formula; system; theory; remark; result
an extra Y atom in amorphous AlN; charge +1, mean over cells; r2SCAN; a learned potential made the glass; "total magnetisation at the starting point of the migration path 0.0 Bohr magnetons; minimum Y–neighbour separation at the beginning of the migration path 2.26 Å; lattice strain energy of the amorphous network before the migration jump 7.05 eV"
extra Ga atom at an interstitial site near the amorphous Al2O3/amorphous InGa3Zn2O8 interface; 1.3 Å into the amorphous InGa3Zn2O8 from interface 1, bonded to 4 O at charge +3, bonded to 1 Ga + 3 O at charge +1; HSE06; "one site in one model; the defect moves or rebonds away from this site"; "net spin moment of the cell at charge +1 0.00 Bohr magnetons; Ga–O bond length, the shortest bond of the Ga atom, in charge state +1 1.898 Å; IAO charge on the gallium atom (q = +1) 0.77 e"
Hf_Ga defect near the interface between amorphous HfO2 and the amorphous InGa3Zn2O8 beneath it; interface 1, depth 1.3 Å into a-InGa3Zn2O8, 5 oxygen neighbors; HSE06; one site in one model; "net spin moment of the cell at charge +1 0.00 Bohr magnetons; Hf–O bond length, the shortest bond of the Hf atom, in charge state +1 2.017 Å; IAO charge on the hafnium atom (q = +1) 1.53 e"
interstitial O near the interface of amorphous HfO2 on amorphous In2O3; 2.4 Å into the amorphous HfO2 from interface 1, bonded to 1 Hf + 2 O at charge +2, bonded to 2 Hf + 2 In at charge -2; HSE06; "one site in one model; its depth differs with its charge"; "net spin moment of the cell at charge +2 0.00 Bohr magnetons; shortest bond length of the O atom, to O, charge state +2 1.420 Å; IAO charge on the oxygen atom (q = +2) -0.01 e"
one F atom on free-standing monolayer 1H-MoS2 with a double S vacancy spanning both faces at minimum separation; at the TS for diffusion through the layer; r²SCAN+rVV10; bonds of the sheet break open; "total magnetization 1 Bohr magnetons; largest antiparallel local magnetic moment (magnitude, within the PAW sphere) 0.98 Bohr magnetons; largest on-site moment in the PAW sphere, magnitude 1.11 Bohr magnetons"
one O atom on free-standing monolayer 1H-WSe2 with a double Se vacancy spanning both faces at minimum separation; at the TS for diffusion through the layer; rev-vdW-DF2 on r²SCAN+rVV10 geometries; bonds of the sheet break open; total magnetization 2 Bohr magnetons
an O vacancy with added 2 H near the interface of Al2O3 on cation-terminated In0.5Ga0.5As(001); 0.1 Å into the In0.5Ga0.5As from interface 1, the upper cation-terminated (001) face of In0.5Ga0.5As against Al2O3; HSE06; "one site in one model; the passivant doesn't stay bonded at the defect"; net spin moment of the cell at charge +4 0.00 Bohr magnetons
O vacancy with added 2 F near the interface of SiO2 on Si(001) (model 2); in the silicon, 0.8 Å away from interface 1; HSE06; one site in one model; net spin moment of the cell at charge 0 0.00 Bohr magnetons
Al on Zn's site with added H near the interface of amorphous Al2O3 on ZnO(11-20); in the ZnO, 2.3 Å away from interface 1; HSE06; one site in one model; net spin moment of the cell at charge +2 0.00 Bohr magnetons
substitutional antimony on the silicon site in the vicinity of the polar-face 4H-SiC/SiO2 interface; interface 2: SiO2 on C-face 4H-SiC(000-1), depth in SiC: 1.3 Å, nearest neighbors of site: 4 C; HSE06; one site in one model; "net spin moment of the cell at charge 0 1 Bohr magnetons; Sb–C bond length, the shortest bond of the Sb atom, in charge state 0 1.999 Å; IAO charge on the antimony atom (q = 0) 1.52 e; Hirshfeld spin population of the most spin-polarized atom, C, charge state 0 0.39 Bohr magnetons"
Ge on Si's site near the interface of SiO2 on Si0.5Ge0.5(001) strained to Si; interface 1, depth 1.2 Å into a-SiO2, 4 oxygen neighbors; HSE06; one site in one model; "net spin moment of the cell at charge 0 0.00 Bohr magnetons; Ge–O bond length, the shortest bond of the Ge atom, in charge state 0 1.721 Å; IAO charge on the germanium atom (q = 0) 1.70 e"
interstitial Zn near the interface of amorphous HfO2 on amorphous InGaZn4O7; 0.5 Å into the amorphous HfO2 from interface 2, bonded to 5 O at charge +2; HSE06; one site in one model; "net spin moment of the cell at charge +2 0.00 Bohr magnetons; Zn–O bond length, the shortest bond of the Zn atom, in charge state +2 1.966 Å; IAO charge on the zinc atom (q = +2) 1.52 e"